Computed values

| formula | space group | system | theory | remark | result |
|---|---|---|---|---|---|
| Cu3NbS3Se | R3m | Co substituting for Cu, 1 in 12 | DFT (r2SCAN) | - | cell spin magnetic moment 2 μ_B; maximum local spin moment 1.856 μ_B |
| molybdite (molybdic oxide) | - | zirconium-for-molybdenum substitution (Zr_Mo), with 12.5% zirconium | hybrid DFT (HSE06) | - | theoretical occupied-unoccupied gap 1.474 eV |
| K2PdTe2(100) slab | Immm | 10.0 Å slab | DFT (r2SCAN) | doubtful | vacuum work function 3.5 eV |
| Cd2Si2SbAs3 | C2 | - | GLLB-SC | - | conduction-band effective mass 0.07 mₑ |